DFT results

According to r²SCAN, Bi2 O7 Ti2(110) surface (C2/m) (11.2 Å thin film) has an ionization potential of 6.3 eV.
At the HISS+SOC level, trirutile MgBi<sub>2</sub>O<sub>6</sub>(001) surface (9.8 Å thin film) shows an ionization potential of 8.7 eV.
At the PBEsol level, the (010) surface of CsHgFCl2 (P21/m) (9.0 Å film) (remark: doubtful: the cells may differ in a second way, such as a distortion that only some of them made, so their differences needn't come from the stated change) shows an ionization potential of 6.1 eV.
At the HSE06 level, Al2 As1 In2 Sb3(11-20) surface (P3m1) (4.4 Å thin film) shows an ionization potential of 5.7 eV.
According to vdW-DF3-opt1, Hg4 Se2 Te3 Zn1(100) surface (Imm2) (8.9 Å thin film) has an ionization potential of 5.1 eV.
At the HSE06+D3 level, a two-dimensional (2D) nanosheet of Ga6 Se1 Te5 (Cm) (1-layer) (remark: doubtful) shows an ionization potential of 5.5 eV.
According to HSE06, B1 Ga4 P4 Sb1(11-20) surface (R3m) (3.8 Å thin film) has an ionization potential of 5.7 eV.
At the r²SCAN level, the (100) surface of Pb2SeTe (I41/amd) (12.6 Å film) shows an ionization potential of 4.7 eV.
At the PBEsol level, Cd1 H1 K2 Sb1(010) surface (P2<sub>1</sub>/m) (7.2 Å thin film) shows an ionization potential of 3.5 eV.
According to r²SCAN, Ac2 H4 S2 Sr1(100) surface (I4/mmm) (8.3 Å thin film) has an ionization potential of 4.2 eV.
According to HSE06, Cu2 Se4 Sn1 Tl2(110) surface (Fmm2) (16.0 Å thin film) has an ionization potential of 5.8 eV.
At the optB88-vdW level, a two-dimensional (2D) nanosheet of Sb2 Te3 (P-3m1) (N = 2 layers) shows an ionization potential of 5.1 eV.
At the r²SCAN level, a two-dimensional (2D) nanosheet of S7 Se1 Ta2 W2 (Cm) (1-layer) (remark: doubtful) shows an ionization potential of 5.9 eV.
According to HSE12, the (010) surface of CsCNSe (Pnma) (6.3 Å film) has an ionization potential of 6.1 eV.
According to rev-vdW-DF2, a sheet of CdCl2 (R-3m) (1 layer) has an ionization potential of 8.1 eV.
According to r²SCAN, Ba1 O3 Ti1(001) surface (C2/c) (11.9 Å thin film) has an ionization potential of 5.8 eV.
According to SCAN+rVV10, F5 K1 Rb4(110) surface (I4/m) (12.4 Å thin film) has an ionization potential of 5.8 eV.
At the r²SCAN+D3(BJ) level, cryolite-type Na<sub>3</sub>ScF<sub>6</sub>(001) surface (16.2 Å thin film) shows an ionization potential of 7.9 eV.
At the LDA level, Al1 As3 Ga2(10-10) surface (P31m) (18.0 Å thin film) shows an ionization potential of 5.2 eV.
According to PBEsol, C2 Si1 Ti1(11-20) surface (R3m) (7.9 Å thin film) (remark: doubtful: the cells may differ in a second way, such as a distortion that only some of them made, so their differences needn't come from the stated change) has an ionization potential of 4.2 eV.
At the HSE06 level, a (11-20) surface slab of In4 P3 Sb1 (thickness ≈ 11 Å, indexed as {110} in the underlying cubic cell) shows an ionization potential of 5.2 eV.
At the r²SCAN+D3(BJ) level, a sheet of Ga2Te5 (Cmc21) (2 layers) (remark: doubtful) shows an ionization potential of 5.0 eV.
At the r²SCAN level, a two-dimensional (2D) nanosheet of Pt1 S6 Sn2 shows an ionization potential of 6.7 eV.
According to r²SCAN, a two-dimensional (2D) nanosheet of S1 Se1 Sn1 has an ionization potential of 6.6 eV.